r2SCAN+rVV10 predicts that triclinic C16H14CoN2O5 (space group P-1, #2) has a 2p orbital population per C atom (occupied states) of 2.5, a VBM-referenced center of mass of the occupied C 2p partial DOS of -5.89 eV, a 2p orbital population per O atom (occupied states) of 4.8 and a VBM-referenced center of mass of the occupied O 2p partial DOS of -4.35 eV.